Simulation summary

With r²SCAN, we obtain for a Nb-for-Sc substitution (NbSc) in tetragonal Sc2MoSi2 (space group P4/mbm) (1 in every 12 substituted) a length of lattice vector a of 6.668 Å, a c-axis length of 3.812 Å, an average distance from the dopant site to its 6 nearest neighbors of 2.722 Å and a relative change in mean atomic volume of -1.225 %. Calculations on a Bi-for-Sc substitution (BiSc) in CrB-type ScSi (space group Cmcm) (x_Bi = 12.5%) with r²SCAN yield a length of lattice vector a of 4.068 Å, a cell parameter along the b axis of 10.03 Å, a c-axis length of 3.693 Å, an average distance from the dopant site to its 7 nearest neighbors of 3.023 Å and a relative change in mean atomic volume of 4.164 %. Calculations on a Ga-for-In substitution (GaIn) (site 1 of 3) in tetragonal Y2PdIn8 (space group P4/mmm) (1 in every 24 substituted) with r²SCAN yield a length of lattice vector a of 4.654 Å, a c-axis length of 11.96 Å, an average distance from the dopant site to its 12 nearest neighbors of 3.228 Å and a relative change in mean atomic volume of -0.861 %. With r²SCAN, we obtain for a Cl-for-Se substitution (ClSe) in triclinic La6As3TeSe2 (space group P-1) (1 in every 6 substituted) a length of lattice vector a of 4.380 Å, a cell parameter along the b axis of 8.835 Å, a c-axis length of 9.854 Å, an average distance from the dopant site to its 6 nearest neighbors of 3.224 Å and a relative change in mean atomic volume of -0.154 %. With r²SCAN, we obtain for Ba2SiSe4 (space group Ama2) a length of lattice vector a of 10.61 Å, a cell parameter along the b axis of 11.02 Å and a c-axis length of 7.736 Å. With r²SCAN, we obtain for an Y-for-Rh substitution (YRh) in L12 TiRh3 (1 in every 24 substituted) a length of lattice vector a of 3.857 Å, an average distance from the dopant site to its 12 nearest neighbors of 2.838 Å and a relative change in mean atomic volume of 2.845 %. Calculations on a Hf-for-Ti substitution (HfTi) (6-fold site) in monoclinic Ti5PdSb2 (space group C2/c) (1 in every 20 substituted) with r²SCAN yield a length of lattice vector a of 11.71 Å, a cell parameter along the b axis of 10.47 Å, a c-axis length of 5.235 Å, an average distance from the dopant site to its 6 nearest neighbors of 2.767 Å and a relative change in mean atomic volume of 1.030 %. With r²SCAN, we obtain for rhombohedral HfNbV2C4 (space group R3m) a length of lattice vector a of 3.099 Å and a c-axis length of 59.95 Å. Calculations on a Co-for-Ni substitution (CoNi) in rhombohedral IrNi3Si4 (space group R3) (1 in every 12 substituted) with r²SCAN yield a length of lattice vector a of 6.403 Å, a c-axis length of 7.879 Å, an average distance from the dopant site to its 13 nearest neighbors of 2.583 Å and a relative change in mean atomic volume of -0.378 %. With HSE06, we obtain for ZnLuGaSeTe3 (space group P1) a length of lattice vector a of 5.957 Å, a cell parameter along the b axis of 5.991 Å, a c-axis length of 7.646 Å, a ρ_calc of 5.587 g cm⁻³, a ⟨dNN⟩ of 2.574 Å and an average bond length from Ga to its 4 closest atoms of 2.591 Å. With r²SCAN, we obtain for tetragonal ordered Sr2PtCd3Al3.5Ga0.5 (space group I-42m) (remark: doubtful: the k-mesh, or the interpolation on it, may be too coarse) a length of lattice vector a of 6.398 Å and a c-axis length of 22.36 Å. With r²SCAN, we obtain for a Sn-for-Ga substitution (SnGa) in monoclinic Y3Pd4Ga4 (space group C2/m) (1 in every 12 substituted) a length of lattice vector a of 8.215 Å, a cell parameter along the b axis of 14.28 Å, a c-axis length of 4.175 Å, an average distance from the dopant site to its 10 nearest neighbors of 2.940 Å and a relative change in mean atomic volume of 1.313 %. With r²SCAN, we obtain for cubic Sc2AgGa (space group Fm-3m) a length of lattice vector a of 6.772 Å. Calculations on a Pb-for-Ag substitution (PbAg) in orthorhombic La4Pt3Ag (space group Pmm2) (1 in every 4 substituted) with r²SCAN yield a length of lattice vector a of 4.030 Å, a cell parameter along the b axis of 4.645 Å, a c-axis length of 11.28 Å, an average distance from the dopant site to its 9 nearest neighbors of 3.227 Å and a relative change in mean atomic volume of 1.256 %. With r²SCAN, we obtain for a S-for-O substitution (SO) (site 2 of 10) in triclinic ordered Ta0.5Nb1.5O5 (space group P1) (1 in every 20 substituted) a length of lattice vector a of 3.827 Å, a cell parameter along the b axis of 6.900 Å, a c-axis length of 7.927 Å, a d_avg (doped site to nearest atom) of 2.281 Å and a relative change in mean atomic volume of 0.251 %. Calculations on a Hf-for-Zr substitution (HfZr) in orthorhombic ZrPd3Ge2 (space group Pmc2_1) (1 in every 4 substituted) with r²SCAN yield a length of lattice vector a of 3.713 Å, a cell parameter along the b axis of 7.828 Å, a c-axis length of 6.784 Å, an average distance from the dopant site to its 13 nearest neighbors of 2.967 Å and a relative change in mean atomic volume of -0.244 %. Calculations on monoclinic Ba2PtZn2 (space group C2/m) with r²SCAN yield a length of lattice vector a of 12.13 Å, a cell parameter along the b axis of 4.369 Å and a c-axis length of 12.29 Å. Calculations on a Sb-for-Si substitution (SbSi) in monoclinic ordered SiS0.5Se1.5 (space group Cm) (x_Sb = 25%) with r2SCAN+D3(BJ) yield a length of lattice vector a of 11.29 Å, a cell parameter along the b axis of 6.010 Å, a c-axis length of 5.953 Å, an average distance from the dopant site to its 4 nearest neighbors of 2.586 Å and a relative change in mean atomic volume of 4.659 %. Calculations on a Cu-for-Ag substitution (CuAg) in tetragonal AgHg2TlS4 (space group I-42m) (1 in every 4 substituted) with r²SCAN yield a length of lattice vector a of 5.887 Å, a c-axis length of 11.74 Å, an average distance from the dopant site to its 4 nearest neighbors of 2.318 Å and a relative change in mean atomic volume of -1.775 %. Calculations on hexagonal La2Pd3Zn6 (space group P-62m) with r²SCAN yield a length of lattice vector a of 7.692 Å, a c-axis length of 4.099 Å, a ρ_calc of 7.822 g cm⁻³, a ⟨dNN⟩ of 2.671 Å and a smallest interatomic separation of 2.524 Å. With r²SCAN, we obtain for a La-for-Y substitution (LaY) (6-fold site) in hexagonal YCo3Ga2 (space group P6/mmm) (1 in every 6 substituted) a length of lattice vector a of 8.807 Å, a c-axis length of 4.012 Å, an average distance from the dopant site to its 6 nearest neighbors of 2.869 Å and a relative change in mean atomic volume of 0.929 %. With r²SCAN, we obtain for a Se-for-Te substitution (SeTe) (next to 3 Ag and 3 Sb) in rhombohedral Ag4GeSb3Te8 (space group R-3m) (x_Se = 6.25%) a length of lattice vector a of 8.545 Å, a c-axis length of 20.72 Å, an average distance from the dopant site to its 6 nearest neighbors of 2.930 Å and a relative change in mean atomic volume of -0.995 %. Calculations on an Au-for-Pt substitution (AuPt) in hexagonal BaPtCu (space group P-6m2) (1 in every 8 substituted) with r²SCAN yield a length of lattice vector a of 4.378 Å, a c-axis length of 4.501 Å, an average distance from the dopant site to its 3 nearest neighbors of 2.594 Å and a relative change in mean atomic volume of 0.990 %. With r²SCAN, we obtain for Au substituting for Cu in Ni4Cu4Zn (space group I4/mmm) (1 in 12) a length of lattice vector a of 7.530 Å, a c-axis length of 3.599 Å, an average distance from the dopant site to its 12 nearest neighbors of 2.575 Å and a relative change in mean atomic volume of 2.333 %.